{"formula": "stepped Si(001)-(2×1) with rebonded SB steps, H-terminated except at the reaction site", "case": "reaction NH3(g) → NH2* + H* (dissociative adsorption) at the two atoms of the upper terrace's last dimer (bare Si and bare Si), lateral cell area of 4.73 nm²", "xc": "transition-state theory on HSE06-D3(BJ)//r²SCAN+rVV10 with a CCSD(T) cluster correction", "remark": "r2SCAN+rVV10 missed its lab check on barriers", "log10[k(800 °C)/s⁻¹], starting from the adsorbed state": 9.5, "log10[k(1000 °C)/s⁻¹], starting from the adsorbed state": 10.0}
{"formula": "stack of α-In2Se3 (fourfold side down), α-In2Se3 (fourfold side down) and α-In2Se3 (fourfold side up) (bottom to top) in AbBcA BaAcB AcBbA stacking", "case": "sites labeled bottom to top, uppercase for anions and lowercase for cations", "xc": "HSE06 on r²SCAN+rVV10 geometries", "remark": "not checked against measurements", "average electrostatic potential at the atoms of layer 2 relative to those of layer 1 (layers numbered from the bottom) [mV]": -1340.5, "average electrostatic potential at the atoms of layer 3 relative to those of layer 2 (layers numbered from the bottom) [mV]": -14.3}
{"formula": "amorphous HfO2 on monolayer MoS2", "case": "Hf atom (bonded to 5 O at 1.96 to 2.11 Å; 3.3 Å from the defect's centre; 2.1 Å into the amorphous HfO2 from the interface) at an O dangling bond (backed by one Hf) (charge +1; 2.4 Å into the amorphous HfO2 from the interface) in a stack", "xc": "PBEsol ΔSCF on HSE06+D3(BJ) geometries", "remark": "atoms' shifts narrowly missed their lab check; one small model of the interface; atoms move off their sites; the frozen core made Hf's shifts 21% too large in test molecules", "Hf 4f core-level shift with respect to the mean binding energy in the interior of a-HfO2 without the defect [eV]": -0.15, "Hf 4f initial-state shift with respect to the average binding energy in the interior of the amorphous HfO2 without the defect [eV]": -0.14, "final-state shift ΔEFS(Hf 4f) vs. the mean line inside a-HfO2 without the defect [eV]": -0.01}
{"formula": "reaction Ru(tmm)(CO)3* → Ru(CH2C(CH)CH2)(CO)3* + H* on Ru(0001) precovered with 7.5 NH per nm²", "case": "1.59 nm² cell, tmm: trimethylenemethane", "xc": "RPBE//rev-vdW-DF2", "remark": "the reactant is unbound in this method, so this means little", "energy barrier for the surface reaction from the adsorbed initial state [eV]": 0.50}